bare NiSi(010), in the setting Pnma, whose b is the shortest axis, surface Ni atom (bonded to 4 Si, and to P of the adsorbate; 0.2 Å above the adsorbate-free surface's top heavy atom) beside intact adsorbed PH3, coverage 0.89 per nm² by RPBE ΔSCF on r2SCAN+rVV10 geometries (remark: its lab check passed, but had no case like this; the thin slab distorts; the surface is metastable, as it has a lower form; at best metastable, as a reacted form is lower) → core-level Ni 2p3/2 binding-energy shift (relative to the substrate's own line) -0.38 eV